compound	system	method	remark	upper limit of log10 k∞ (k∞ in s⁻¹) at 200 °C	upper limit of log10 k∞ (k∞ in s⁻¹) at 300 °C	upper limit of log10 k∞ (k∞ in s⁻¹) at 400 °C
gas-phase reaction Pd(dmamp)2 → Pd(dmamp) + dmamp	dmamp: 1-dimethylamino-2-methyl-2-propoxo	a collision-limit estimate on PBE0-D3(BJ)	not checked against measurements	-18.9	-11.6	-6.4
the gas-phase reaction SiCl3(NHMe) → SiCl3 + NHMe	-	a collision-limit estimate on ωB97M(2)//PBE0-D3(BJ)	not checked against measurements	-29.8	-21.3	-15.3
gas-phase reaction AlH3(NEtMe2) → AlH3 + NEtMe2	-	a collision-limit estimate on r²SCAN-D4//PBE0-D3(BJ)	not checked against measurements	2.9	5.5	7.3
gas-phase reaction Ge2H6 → GeH2(GeH3) + H	-	a collision-limit estimate on PBE0-D3(BJ)	not checked against measurements	-19.0	-12.6	-8.1